Computed values

antiparallel bilayer HfSe2 sliding from AbC AcB to AbC BaC stacking, stacking notation starts at the bottom, capitals mark anions by rev-vdW-DF2 (remark: not checked against measurements) => in-plane lattice constant held at the single-layer value 3.734 angstrom, Δ(V_vac,top − V_vac,bottom) -161.0 mV, switchable 2D sheet polarization (half the size of the change in dipole per area normal to the plane) 0.713 pC/m, monolayer C11^2D 72.4 N/m, monolayer C12^2D 13.2 N/m
2L WS2 (R-type, AbA BcB → AbA CaC sliding), in-plane lattice strained +1% along both axes, site letters run upward, cations lowercase and anions uppercase by rev-vdW-DF2 (remark: not checked against measurements) => in-plane lattice parameter a constrained to the monolayer value with the stated strain applied 3.202 angstrom, Δ(V_vac,top − V_vac,bottom) 128.9 mV, switchable 2D sheet polarization (half the size of the change in dipole per area normal to the plane) 0.571 pC/m, monolayer C11^2D 139.6 N/m, monolayer C12^2D 29.3 N/m